Computed values

Q: What does r2SCAN meta-GGA give for Si_Al in Ti₃ZnAl₂ in P4/mmm (sublattice concentration 1/18)?
A: The substitution energy is -0.31 eV.